formula & system & theory & remark & energy gained by binding 2 separate interstitial F atoms from 5.1 Å into a-Al$_2$O$_3$ (positive if bound), E$_F$ at the top of the a-Al$_2$O$_3$ valence band [eV] \\
\hline
near-interfacial V_O defect containing 2 added F atoms, a-Al$_2$O$_3$ on a-SiO$_2$ & at a depth of 1.2 Å in amorphous Al$_2$O$_3$ from interface 1 & HSE06 & one site in one model; a nearby site is lower; a lower state of another sort isn't counted; includes a wider rearrangement of the stack; a lower structure may be missing; not checked against measurements & 3.06 \\